Simulation summary

With r2SCAN, we obtain for tetragonal Ti2AgAl (No. 123) a L* of 75, a CIELAB red-green coordinate a* of 1, a b* coordinate in CIELAB colour space of -1 and a CIELAB chroma C* of 1.
With r2SCAN, we obtain for Cu4Zn3 (R-3) a L* of 95, a CIELAB red-green coordinate a* of -12, a b* coordinate in CIELAB colour space of 51 and a CIELAB chroma C* of 52.
With r2SCAN, we obtain for La2PdAuGe2 (P-6m2) a L* of 66, a CIELAB red-green coordinate a* of 14, a b* coordinate in CIELAB colour space of -3 and a CIELAB chroma C* of 15.
Calculations on tetragonal Y4Rh3Au (No. 123) with r2SCAN yield a L* of 72, a CIELAB red-green coordinate a* of 4, a b* coordinate in CIELAB colour space of 8 and a CIELAB chroma C* of 9.
With r2SCAN, we obtain for tetragonal LaY3Cu2 (No. 123) a L* of 81, a CIELAB red-green coordinate a* of -3, a b* coordinate in CIELAB colour space of 6 and a CIELAB chroma C* of 7.
With r2SCAN, we obtain for Pd3AuSn2 (P-3m1) a L* of 79, a CIELAB red-green coordinate a* of -1, a b* coordinate in CIELAB colour space of 8 and a CIELAB chroma C* of 8.
Calculations on orthorhombic NiPt3Al2 (No. 65) with r2SCAN yield a L* of 83, a CIELAB red-green coordinate a* of -3, a b* coordinate in CIELAB colour space of 6 and a CIELAB chroma C* of 7.
Calculations on rhombohedral CaLaNiSi (No. 160) with r²SCAN+rVV10 yield a L* of 73, a CIELAB red-green coordinate a* of 4, a b* coordinate in CIELAB colour space of 0.00 and a CIELAB chroma C* of 4.
With r2SCAN, we obtain for monoclinic Ti5WC5 (No. 12) a L* of 74, a CIELAB red-green coordinate a* of 5, a b* coordinate in CIELAB colour space of 5 and a CIELAB chroma C* of 6.
With r2SCAN, we obtain for cubic In3Sn (No. 225) a L* of 96, a CIELAB red-green coordinate a* of 0.00, a b* coordinate in CIELAB colour space of 0.00 and a CIELAB chroma C* of 1.
With r2SCAN, we obtain for Zr2MnFe (P4/mmm) a L* of 72, a CIELAB red-green coordinate a* of 1, a b* coordinate in CIELAB colour space of -2 and a CIELAB chroma C* of 2.
Calculations on tetragonal Ag6AuIn (No. 123) with r2SCAN yield a L* of 95, a CIELAB red-green coordinate a* of -1, a b* coordinate in CIELAB colour space of 5 and a CIELAB chroma C* of 5.
With r2SCAN, we obtain for tetragonal YAu2Al2 (No. 129) a L* of 75, a CIELAB red-green coordinate a* of 7, a b* coordinate in CIELAB colour space of 4 and a CIELAB chroma C* of 8.
With r2SCAN, we obtain for tetragonal Ni6In2C (No. 123) a L* of 76, a CIELAB red-green coordinate a* of 0.00, a b* coordinate in CIELAB colour space of 12 and a CIELAB chroma C* of 12.
With r2SCAN, we obtain for monoclinic Mg4Ni2Ga3 (No. 12) a L* of 79, a CIELAB red-green coordinate a* of 4, a b* coordinate in CIELAB colour space of 1 and a CIELAB chroma C* of 4.
Calculations on quadruple perovskite TmCu3Mn4O12 with r²SCAN+U yield a L* of 55, a CIELAB red-green coordinate a* of 4, a b* coordinate in CIELAB colour space of -7 and a CIELAB chroma C* of 8.